Calculated properties

Task: estimate the PBEsol on HSE06 geometries result for a substitutional fluorine impurity at the oxygen site (F_O) in baddeleyite (ZrO2) (charge 0, spin 1/2, on the O site with 3 Zr at a mean 2.09 Å, about C1 symmetry, nucleus: Zr with 7 O at 2.08 to 2.27 Å, 3.25 Å from the atom with the most spin) (remark: not checked against measurements).
Answer: ⁹¹Zr quadrupole coupling constant CQ -15.4 MHz